[HSE06+D3(BJ)] C10H7N3 [P-1], +2.4% biaxial strain in the (010) plane, other dimensions held: calculated bandgap = 3.10 eV
[DFT-PBEsol] Ti5TaCo6 [Cmmm]: average volume per atom = 12.9 Å^3/atom
[DFT (r2SCAN)] Zr2NbGe2 [P4/mbm]: calculated bandgap = 0.00 eV
[WC] Ag2CuAu9 [C2/m]: mean density of states in a window of roughly ±0.4 eV centred on EF = 0.273 states/eV per atom
[SevenNet-l3i5 (machine-learned potential)] MnFe6Co [P4/mmm], -1.5% uniaxial strain along [001]: E_strained − E_unstrained = 0.358 meV atom⁻¹, uniaxial stress σ (positive in tension) = -0.699 GPa
[DFT-PBEsol] CoPd5Si3 [I-4m2]: average volume per atom = 14.5 Å^3/atom
[DFT-PBEsol] LaGdNi4Ga2 [P-6m2], at 8 GPa: magnetic moment = 0.88 Bohr magnetons per atom
[PET-OMat-S (machine-learned potential)] ScMo2AlIn3 [Cmmm], Cmmm ordered phase, 50% dissimilar pairs: Voigt–Reuss–Hill shear modulus = 61.81 GPa, Hill-averaged Young's modulus = 157.3 GPa, Γ-point frequency of the computational cell's topmost phonon branch = 297.1 cm^-1, energy relative to the Fmm2 ordering = -1.033 meV atom⁻¹, Poisson's ratio (Voigt–Reuss–Hill average) = 0.272, polycrystalline longitudinal elastic wave velocity vl = 5.162 km s⁻¹